DFT results

Compound & Space group & Case & Functional & Remark & Result \\
\hline
trigonal PtS6Sn2 & P-3m1 & - & DFT (LDA) & - & hole effective mass m_h* harmonically averaged over directions 1.647 m_e \\
monoclinic Hg2Te3Zn & C2 & +1% equibiaxial strain in (100) & DFT-PBE & - & cell volume per atom 32.3 Å³/atom \\
trigonal N2SnZn & P3m1 & - & SevenNet-l3i5 (machine-learned potential) & - & energy difference ΔE with respect to the Ima2 phase -247.5 meV/atom \\
orthorhombic AgCu3O12V4 & Immm & - & DFT-r2SCAN & - & magnetic moment per atom 0.00 Bohr magnetons per atom \\
rhombohedral ordered Ga0.5Al0.5N & R3m & [11-20], [1-100] shear strain component = +6.75% & PBEsol+D3(BJ) & without LO-TO splitting & maximum zone-center phonon frequency (no LO-TO splitting) 730 cm^-1 \\
TiW2NbO8 & Cmm2 & - & DFT-PBE & - & heat of formation -2.32 eV/atom \\
hexagonal HfHg6Mg & P-6m2 & -0.75% strain applied along the [0001] axis & DFT-r2SCAN & - & mean density of states in a window of roughly ±0.2 eV centred on E_F 0.450 states/eV per atom; strain energy 0.186 meV/atom; applied uniaxial stress (σ > 0 for tension) -0.434 GPa \\
KPbCl3 & Pm-3m & - & HSE06@PBE & - & calculated direct gap E_g,dir 2.756 eV \\